Calculated properties

compound  symmetry  system  theory  remark  result
Zr4GeC2As(11-20) surface  P-6m2, no. 187  slab thickness = 8.4 Å  DFT-LDA  doubtful: it includes the strain energy of another functional's geometry  surface energy 2.21 J/m2
ZrSiP2  P1, no. 1  As at the P position (As_P) (next to 1 Si), sublattice concentration 1/14  HSE06 hybrid DFT  -  substitution energy 0.39 eV